Simulation summary

DFT (PBEsol) gives a nanosheet of WO2 an ionization energy of 6.39 eV.
DFT (PBE) predicts that a sheet of MoSSe (remark: doubtful) has an ionization energy of 6.03 eV.
rVV10 gives a nanosheet of CrMoO6 (remark: doubtful) an ionization energy of 8.85 eV.
rSCAN gives a nanosheet of GeSb2Te4 (+1% uniaxial strain in its plane, at right angles to a shortest lattice vector) (remark: doubtful) an ionization energy of 4.74 eV.
hybrid DFT (HSE06) gives a nanosheet of MgPbO2 (remark: doubtful) an ionization energy of 5.47 eV.
HSE06@PBE gives a sheet of BiSbS3 (+1.5% uniaxial strain in its plane, at right angles to a shortest lattice vector) (remark: doubtful) an ionization energy of 6.35 eV.
PBE+D3(BJ) predicts that a nanosheet of GaS has an ionization energy of 6.27 eV.
DFT (r2SCAN) gives a nanosheet of WTe2 an ionization energy of 4.82 eV.
DFT (PBE) predicts that a nanosheet of ordered MoS1.5Se0.5 (+0.75% uniaxial strain along a shortest lattice vector) (remark: doubtful) has an ionization energy of 5.54 eV.
DFT (r2SCAN) gives a nanosheet of SnSSe (+1.2% uniaxial strain along a shortest lattice vector) (remark: doubtful) an ionization energy of 6.70 eV.
r2SCAN+rVV10 gives a sheet of Hf2ZrS2Se4 (remark: doubtful) an ionization energy of 6.13 eV.
DFT (PBEsol) predicts that a nanosheet of MgCl2 has an ionization energy of 8.22 eV.
HSE06@PBE predicts that a nanosheet of BiCl3 (-2.4% biaxial strain in its plane) has an ionization energy of 8.28 eV.
DFT (PBE) predicts that a nanosheet of MoSeTe (+2.4% biaxial strain in its plane) (remark: doubtful) has an ionization energy of 5.49 eV.
DFT (PBEsol) predicts that a nanosheet of GeSe (remark: doubtful) has an ionization energy of 5.68 eV.
HSE06@PBE predicts that a nanosheet of ordered PtSe1.5S0.5 has an ionization energy of 6.24 eV.
DFT (PBEsol) gives a sheet of WMoS4 (+1.5% biaxial strain in its plane) an ionization energy of 5.84 eV.
DFT (PBEsol) gives a sheet of ZrNBr (+1% biaxial strain in its plane) an ionization energy of 6.30 eV.
PBE0@PBE gives a nanosheet of ordered PbS0.5Se0.5 (+1.5% biaxial strain in its plane) (remark: doubtful) an ionization energy of 5.11 eV.
DFT (r2SCAN) gives a nanosheet of ordered Ga2Se1.5Te1.5 (on the lattice of Sb4Se3Te3) (remark: doubtful: a control may not isolate what it is meant to, or may not be quite as described) an ionization energy of 5.43 eV.
DFT (r2SCAN) predicts that a nanosheet of WSeTe (+3% biaxial strain in its plane) (remark: doubtful) has an ionization energy of 4.74 eV.
r2SCAN+rVV10 gives a sheet of GeSc2Se4 (+1.5% biaxial strain in its plane) (remark: doubtful) an ionization energy of 5.14 eV.
DFT (LDA) predicts that a sheet of Sb3InSe2Te4 (-0.75% uniaxial strain in its plane, at right angles to a shortest lattice vector) (remark: doubtful) has an ionization energy of 5.21 eV.
DFT (PBE) gives a sheet of PbI2 an ionization energy of 6.45 eV.
DFT (PBEsol) gives a nanosheet of Bi2Sb4Se3Te6 (+1% biaxial strain in its plane) an ionization energy of 5.23 eV.
hybrid DFT (HSE06) predicts that a nanosheet of HfSSe has an ionization energy of 6.19 eV.
DFT (r2SCAN) predicts that a nanosheet of GeBi2Te4 (remark: doubtful) has an ionization energy of 5.44 eV.
DFT (r2SCAN) predicts that a nanosheet of SnSb2Te4 (+3% biaxial strain in its plane) has an ionization energy of 5.23 eV.
DFT (PBE) predicts that a nanosheet of MnBi2Te4 (+3% biaxial strain in its plane) has an ionization energy of 4.85 eV.
DFT (r2SCAN) gives a sheet of SnSe2 (+2.4% uniaxial strain in its plane, at right angles to a shortest lattice vector, other dimensions held) an ionization energy of 6.42 eV.
HSE06@PBE gives a sheet of GeBiSbTe4 (+1% biaxial strain in its plane) (remark: doubtful) an ionization energy of 5.41 eV.
DFT (PBE) predicts that a nanosheet of P2SeS2 has an ionization energy of 5.89 eV.